First-principles data

Task: estimate the vdW-DF3-opt2 result for Pb substituting for Zr (site 3 of 3) in ZrNbCN (P3m1) (1 in 12).
Answer: density of states N(E) averaged over approximately E_F ± 0.4 eV 0.304 states/eV per atom

Q: What does DFT-PBEsol give for a neutral Hf vacancy (V_Hf) in Hf₄NiSi (P4/mcc) (24 atoms per supercell)?
A: The density of states N(E) averaged over approximately E_F ± 0.4 eV is 0.940 states/eV per atom.

Task: estimate the DFT (LDA) result for Ru₅Si₃ (Pbam).
Answer: density of states N(E) averaged over approximately E_F ± 0.4 eV 0.804 states/eV per atom

Q: What does DFT-HSE06 give for SrCa2LaIr (P4/mmm)?
A: The density of states N(E) averaged over approximately E_F ± 0.4 eV is 0.594 states/eV per atom, the VRH shear modulus G is 19.10 GPa, the Young's modulus E in the Hill approximation is 48.36 GPa, the stiffness matrix element C11 is 57.19 GPa, the stiffness matrix element C12 is 14.22 GPa and the stiffness matrix element C13 is 19.93 GPa.

Task: estimate the rev-vdW-DF2 result for W₂TiSi₂C₅ (R3m).
Answer: density of states N(E) averaged over approximately E_F ± 0.4 eV 0.408 states/eV per atom

Task: estimate the DFT-r2SCAN result for a neutral Ba vacancy (V_Ba) in BaPtAl₆ (P4/mmm) (32 atoms per supercell).
Answer: density of states N(E) averaged over approximately E_F ± 0.4 eV 0.320 states/eV per atom

Task: estimate the DFT-HSE06 result for substitutional Ti on the Mo site (Ti_Mo) in VMo₂CrN₄ (P6̄m2) (substituted fraction x = 1/8).
Answer: density of states N(E) averaged over approximately E_F ± 0.4 eV 0.328 states/eV per atom

Q: What does DFT-r2SCAN give for a neutral Ti vacancy (site 3 of 3) in ZrTi5C6 (P-3m1) (48-atom cell) (remark: doubtful: the cell's symmetry or starting geometry may have kept it from a lower structure)?
A: The density of states N(E) averaged over approximately E_F ± 0.4 eV is 0.226 states/eV per atom.